MACE-MPA-0 (machine-learned potential) run on Ba2AuTlO4 (P4/mmm) finished: lowest zone-center optical phonon frequency (negative if imaginary) = -63.87 cm^-1
HSE06 hybrid DFT run on trigonal ZnHgS₂ (No. 156) finished: lowest zone-center optical phonon frequency (negative if imaginary) = 24.58 cm^-1